DFT results

r2SCAN meta-GGA gives interstitial Cl in Ta2C in P-3m1 (most stable site, Cl takes a site of C and pushes that atom out, Cl next to 6 Ta, host C displaced off the lattice sites) a lowest of the three local vibrational mode energies of Cl (host atoms fixed) of 45 meV, a Cl vibrational energy ħω (middle of three modes, frozen host lattice) of 47 meV and a highest vibrational mode energy ħω of Cl (host atoms fixed) of 48 meV.